First-principles data

We ran r2SCAN shifted to the HSE06 gap on orthorhombic strontium metavanadate in C222 and found that its static index of refraction (electronic only) is 2.00, its ε_inf is 3.99, its refractive index at a wavelength of 589 nm is 2.06, its birefringence Δn at long wavelengths is 0.098, its birefringence (λ = 589 nm) is 0.105 and its Abbe value is 23.

When EuCuF6 in R-3 is calculated with r2SCAN shifted to the HSE06 gap, the static index of refraction (electronic only) is 1.61, the ε_inf is 2.60, the refractive index at a wavelength of 589 nm is 1.64, the birefringence Δn at long wavelengths is 0.053, the birefringence (λ = 589 nm) is 0.067 and the Abbe value is 25.

We ran r2SCAN shifted to the HSE06 gap on La2ZrS5 in Pnma and found that its static index of refraction (electronic only) is 2.80, its ε_inf is 7.85, its refractive index at a wavelength of 589 nm is 3.09, its birefringence Δn at long wavelengths is 0.106, its birefringence (λ = 589 nm) is 0.192 and its absorption threshold for vertical transitions at α = 1 μm⁻¹ is 2.37 eV.

We ran r2SCAN+U shifted to the HSE06 gap on KNa2UBr6 in R3 and found that its static index of refraction (electronic only) is 1.73, its ε_inf is 2.99, its refractive index at a wavelength of 589 nm is 1.77, its birefringence Δn at long wavelengths is 0.002, its birefringence (λ = 589 nm) is 0.002 and its Abbe value is 20.

When rhombohedral Sr2AgN in R3m is calculated with r2SCAN+rVV10 shifted to the HSE06 gap, the static index of refraction (electronic only) is 3.86, the ε_inf is 14.9, the refractive index at a wavelength of 589 nm is 2.86, the birefringence Δn at long wavelengths is 0.869, the birefringence (λ = 589 nm) is 2.905 and the absorption threshold for vertical transitions at α = 1 μm⁻¹ is 0.98 eV.

We ran r2SCAN+rVV10 shifted to the HSE06 gap on orthorhombic FrB3H8 in Cmcm and found that its static index of refraction (electronic only) is 1.65, its ε_inf is 2.72, its refractive index at a wavelength of 589 nm is 1.67, its birefringence Δn at long wavelengths is 0.065, its birefringence (λ = 589 nm) is 0.070 and its Abbe value is 50.

We ran r2SCAN+rVV10 shifted to the HSE06 gap on C8H9BrN2O in P21 and found that its static index of refraction (electronic only) is 1.77, its ε_inf is 3.12, its refractive index at a wavelength of 589 nm is 1.80, its birefringence Δn at long wavelengths is 0.032, its birefringence (λ = 589 nm) is 0.036 and its Abbe value is 29.

When monoclinic YInSn2Br8 in P2/m is calculated with r2SCAN+rVV10 shifted to the HSE06 gap, the static index of refraction (electronic only) is 2.18, the ε_inf is 4.75, the refractive index at a wavelength of 589 nm is 2.33, the birefringence Δn at long wavelengths is 0.027, the birefringence (λ = 589 nm) is 0.009 and the absorption threshold for vertical transitions at α = 1 μm⁻¹ is 2.94 eV.

When monoclinic Rb2TlPaTe4 in P2/m is calculated with r2SCAN+rVV10 shifted to the HSE06 gap, the static index of refraction (electronic only) is 2.63, the ε_inf is 6.94, the refractive index at a wavelength of 589 nm is 3.30, the birefringence Δn at long wavelengths is 0.435, the birefringence (λ = 589 nm) is 0.994 and the absorption threshold for vertical transitions at α = 1 μm⁻¹ is 1.73 eV.

We ran r2SCAN+rVV10 shifted to the HSE06 gap on trigonal CsNaNpCl6 in P-31c and found that its static index of refraction (electronic only) is 1.60, its ε_inf is 2.57, its refractive index at a wavelength of 589 nm is 1.62, its birefringence Δn at long wavelengths is 0.001, its birefringence (λ = 589 nm) is 0.001 and its Abbe value is 38.

We ran r2SCAN+rVV10 shifted to the HSE06 gap on triclinic C10H10O6 in P-1 and found that its static index of refraction (electronic only) is 1.72, its ε_inf is 2.96, its refractive index at a wavelength of 589 nm is 1.75, its birefringence Δn at long wavelengths is 0.345, its birefringence (λ = 589 nm) is 0.376 and its Abbe value is 28.

When calcite LuBO3 in R-3c is calculated with r2SCAN shifted to the HSE06 gap, the static index of refraction (electronic only) is 1.78, the ε_inf is 3.16, the refractive index at a wavelength of 589 nm is 1.80, the birefringence Δn at long wavelengths is 0.054, the birefringence (λ = 589 nm) is 0.056 and the Abbe value is 66.

When BaCuAs in I41md is calculated with r2SCAN+rVV10 shifted to the HSE06 gap, the static index of refraction (electronic only) is 3.47, the ε_inf is 12.1, the refractive index at a wavelength of 589 nm is 4.23, the birefringence Δn at long wavelengths is 0.340, the birefringence (λ = 589 nm) is 0.531 and the absorption threshold for vertical transitions at α = 1 μm⁻¹ is 0.77 eV.

When Na3Pr2TbTe6 in C2/m is calculated with r2SCAN+rVV10 shifted to the HSE06 gap, the static index of refraction (electronic only) is 2.64, the ε_inf is 6.98, the refractive index at a wavelength of 589 nm is 3.03, the birefringence Δn at long wavelengths is 0.173, the birefringence (λ = 589 nm) is 0.325 and the absorption threshold for vertical transitions at α = 1 μm⁻¹ is 2.69 eV.

When trigonal NiSnTeO6 in P-31c is calculated with r2SCAN+U shifted to the HSE06 gap, the static index of refraction (electronic only) is 1.96, the ε_inf is 3.82, the refractive index at a wavelength of 589 nm is 1.99, the birefringence Δn at long wavelengths is 0.070, the birefringence (λ = 589 nm) is 0.068 and the Abbe value is 35.

We ran r2SCAN shifted to the HSE06 gap+SOC on rhombohedral KLuPo2 in R-3m and found that its static index of refraction (electronic only) is 2.86, its ε_inf is 8.16, its refractive index at a wavelength of 589 nm is 3.93, its birefringence Δn at long wavelengths is 0.300, its birefringence (λ = 589 nm) is 0.897 and its absorption threshold for vertical transitions at α = 1 μm⁻¹ is 1.50 eV.

We ran r2SCAN+rVV10 shifted to the HSE06 gap on rhombohedral PbY2Br2 in R-3m and found that its static index of refraction (electronic only) is 3.48, its ε_inf is 12.1, its refractive index at a wavelength of 589 nm is 2.35, its birefringence Δn at long wavelengths is 0.924, its birefringence (λ = 589 nm) is 2.005 and its absorption threshold for vertical transitions at α = 1 μm⁻¹ is 0.97 eV.

When triclinic K2BaPu3O12 in P-1 is calculated with r2SCAN shifted to the HSE06 gap, the static index of refraction (electronic only) is 2.06, the ε_inf is 4.23, the refractive index at a wavelength of 589 nm is 2.17, the birefringence Δn at long wavelengths is 0.087, the birefringence (λ = 589 nm) is 0.185 and the Abbe value is 8.9.

When triclinic C15H19NO5 in P-1 is calculated with r2SCAN+rVV10 shifted to the HSE06 gap, the static index of refraction (electronic only) is 1.70, the ε_inf is 2.88, the refractive index at a wavelength of 589 nm is 1.73, the birefringence Δn at long wavelengths is 0.258, the birefringence (λ = 589 nm) is 0.303 and the Abbe value is 23.

When CuCoGeS4 in Imma is calculated with r2SCAN shifted to the HSE06 gap, the static index of refraction (electronic only) is 3.48, the ε_inf is 12.1, the refractive index at a wavelength of 589 nm is 4.16, the birefringence Δn at long wavelengths is 0.018, the birefringence (λ = 589 nm) is 0.117 and the absorption threshold for vertical transitions at α = 1 μm⁻¹ is 1.12 eV.

We ran r2SCAN+rVV10 shifted to the HSE06 gap on Cs4Ge3Br10 in I4/mmm and found that its static index of refraction (electronic only) is 2.40, its ε_inf is 5.75, its refractive index at a wavelength of 589 nm is 2.66, its birefringence Δn at long wavelengths is 0.249, its birefringence (λ = 589 nm) is 0.195 and its absorption threshold for vertical transitions at α = 1 μm⁻¹ is 1.26 eV.

When BaWS4 in P21/c is calculated with r2SCAN+rVV10 shifted to the HSE06 gap, the static index of refraction (electronic only) is 2.47, the ε_inf is 6.11, the refractive index at a wavelength of 589 nm is 2.75, the birefringence Δn at long wavelengths is 0.109, the birefringence (λ = 589 nm) is 0.208 and the absorption threshold for vertical transitions at α = 1 μm⁻¹ is 2.57 eV.

We ran r2SCAN+U shifted to the HSE06 gap on monoclinic RbMoF4 in P2_1/c and found that its static index of refraction (electronic only) is 1.57, its ε_inf is 2.46, its refractive index at a wavelength of 589 nm is 1.59, its birefringence Δn at long wavelengths is 0.034, its birefringence (λ = 589 nm) is 0.034 and its Abbe value is 51.

When cubic Ba6NpO8 in Fm-3m is calculated with r2SCAN shifted to the HSE06 gap, the static index of refraction (electronic only) is 1.88, the ε_inf is 3.53, the refractive index at a wavelength of 589 nm is 1.94, the absorption threshold for vertical transitions at α = 1 μm⁻¹ is 2.63 eV, the calculated optical absorption onset relative to Eg is 0.09 eV and the absorption threshold for vertical transitions at α = 10 μm⁻¹ is 5.24 eV.

We ran r2SCAN+rVV10 shifted to the HSE06 gap on monoclinic palladium(II) sulfite in C2/m and found that its static index of refraction (electronic only) is 2.14, its ε_inf is 4.59, its refractive index at a wavelength of 589 nm is 2.27, its birefringence Δn at long wavelengths is 0.300, its birefringence (λ = 589 nm) is 0.388 and its absorption threshold for vertical transitions at α = 1 μm⁻¹ is 3.04 eV.

We ran r2SCAN shifted to the HSE06 gap on HoBi2O4I in P4/mmm and found that its static index of refraction (electronic only) is 2.41, its ε_inf is 5.82, its refractive index at a wavelength of 589 nm is 2.55, its birefringence Δn at long wavelengths is 0.081, its birefringence (λ = 589 nm) is 0.103 and its absorption threshold for vertical transitions at α = 1 μm⁻¹ is 2.73 eV.

We ran r2SCAN+U shifted to the HSE06 gap on MgCo2V2O8 in Pm and found that its static index of refraction (electronic only) is 2.10, its ε_inf is 4.41, its refractive index at a wavelength of 589 nm is 2.18, its birefringence Δn at long wavelengths is 0.071, its birefringence (λ = 589 nm) is 0.085 and its Abbe value is 19.

When rhombohedral Ag3BiSe3 in R3c is calculated with r2SCAN shifted to the HSE06 gap+SOC, the static index of refraction (electronic only) is 3.37, the ε_inf is 11.4, the refractive index at a wavelength of 589 nm is 4.57, the birefringence Δn at long wavelengths is 0.005, the birefringence (λ = 589 nm) is 0.279 and the absorption threshold for vertical transitions at α = 1 μm⁻¹ is 1.43 eV.

We ran r2SCAN shifted to the HSE06 gap+SOC on monoclinic BiCuGe2S6 in C2/c and found that its static index of refraction (electronic only) is 2.94, its ε_inf is 8.62, its refractive index at a wavelength of 589 nm is 3.45, its birefringence Δn at long wavelengths is 0.126, its birefringence (λ = 589 nm) is 0.284 and its absorption threshold for vertical transitions at α = 1 μm⁻¹ is 1.65 eV.

When monoclinic UAs2O6 in C2/m is calculated with r2SCAN+rVV10 shifted to the HSE06 gap, the static index of refraction (electronic only) is 2.12, the ε_inf is 4.49, the refractive index at a wavelength of 589 nm is 2.18, the birefringence Δn at long wavelengths is 0.211, the birefringence (λ = 589 nm) is 0.237 and the Abbe value is 22.

When triclinic C17H18N2O3 in P-1 is calculated with r2SCAN+rVV10 shifted to the HSE06 gap, the static index of refraction (electronic only) is 1.83, the ε_inf is 3.36, the refractive index at a wavelength of 589 nm is 1.93, the birefringence Δn at long wavelengths is 0.474, the birefringence (λ = 589 nm) is 0.625 and the Abbe value is 9.8.

When fransoletite (Ca3Be2(HPO4)2(PO4)2·4H2O) is calculated with r2SCAN shifted to the HSE06 gap, the static index of refraction (electronic only) is 1.57, the ε_inf is 2.47, the refractive index at a wavelength of 589 nm is 1.58, the birefringence Δn at long wavelengths is 0.026, the birefringence (λ = 589 nm) is 0.026 and the Abbe value is 85. Measurements on it find a refractive index of 1.56 (fransoletite, at 589 nm, least principal value).